Simulation summary

Q: What does LAK on r2SCAN geometries give for an In atom (bonded to 6 O at 2.12 to 2.23 Å) (the higher in coupling of 2 such) in non-crystalline In2O3 (defect-free, melt-quenched sample 6) (remark: such values missed their lab check, which had only other elements; a learned potential made the glass)?
A: The C_Q(¹¹⁵In) is 95 MHz.

Task: estimate the LAK on r2SCAN geometries result for an In atom (bonded to 6 O; 2.84 Å from the defect) at an O vacancy holding two H (charge +2; as one H on metal and a hydroxyl; the missing O was bonded to 3 In; nearest metals In at 1.9 Å, In at 2.2 Å, In at 2.7 Å, In at 3.1 Å and In at 3.3 Å) in indium zinc oxide (amorphous, 5 In per 1 Zn) (remark: such values missed their lab check, which had only other elements; a learned potential made the glass).
Answer: C_Q(¹¹⁵In) 202 MHz